DFT results

## Mg2SSe (space group P-4m2), -0.8% uniaxial strain along [001]
PBEsol results
lowest optical phonon at the zone centre (negative if imaginary): 97.18 cm⁻¹
mean electronic relative permittivity: 4.437
long-wavelength refractive index (mean over directions): 2.107
birefringence (extraordinary less ordinary index): 0.000

## anti-litharge CuI, +2% uniaxial strain along [110], other dimensions held
LDA results
lowest optical phonon at the zone centre (negative if imaginary): 33.56 cm⁻¹

## TaRhCo2 (space group P4/mmm), +1.5% biaxial strain in the (100) plane, other dimensions held
PET-OMat-S (machine-learned potential) results
lowest optical phonon at the zone centre (negative if imaginary): 119.5 cm⁻¹

## Zn4SeTe3 (space group Pmm2)
PBEsol results
lowest optical phonon at the zone centre (negative if imaginary): 46.34 cm⁻¹

## InGaPSb (space group R3m), on the lattice of InGaAsSb
PBEsol results
lowest optical phonon at the zone centre (negative if imaginary): 50.74 cm⁻¹

## GeSb2S4, ultrathin sheet
PBE results
lowest optical phonon at the zone centre (negative if imaginary): 31.90 cm⁻¹

## Pb5STe4 (space group I4/mmm)
GFN1-xTB (tight binding) results
lowest optical phonon at the zone centre (negative if imaginary): -182.5 cm⁻¹

## lanthanum fluoride (LaF3) (space group Pnma), +1% uniaxial strain along [100], other dimensions held
PET-OMat-S (machine-learned potential) results
lowest optical phonon at the zone centre (negative if imaginary): 73.98 cm⁻¹

## Sc2InN3 (space group Immm)
PBE results
lowest optical phonon at the zone centre (negative if imaginary): 129.8 cm⁻¹
mean electronic relative permittivity: 9.572
long-wavelength refractive index (mean over directions): 3.094

## In2AlAs3 (space group I-4m2), -1.2% biaxial strain in the (110) plane
PBE results
lowest optical phonon at the zone centre (negative if imaginary): 49.54 cm⁻¹

## HgZnSeTe (space group R3m)
PBE results
lowest optical phonon at the zone centre (negative if imaginary): 29.72 cm⁻¹

## A15 V3As, +1% biaxial strain in the (110) plane
PBEsol results
lowest optical phonon at the zone centre (negative if imaginary): 148.1 cm⁻¹

## RbMg2AsSe (space group I-4m2), -1.5% biaxial strain in the (001) plane
r2SCAN results
lowest optical phonon at the zone centre (negative if imaginary): 28.45 cm⁻¹

## Heusler VFe2Al
PET-OMat-S (machine-learned potential) results
lowest optical phonon at the zone centre (negative if imaginary): 236.8 cm⁻¹

## indium gold antimonide (In2AuSb3) (space group Imm2)
PBEsol results
lowest optical phonon at the zone centre (negative if imaginary): 26.50 cm⁻¹

## GaBNP (space group P3m1)
WC results
lowest optical phonon at the zone centre (negative if imaginary): 153.1 cm⁻¹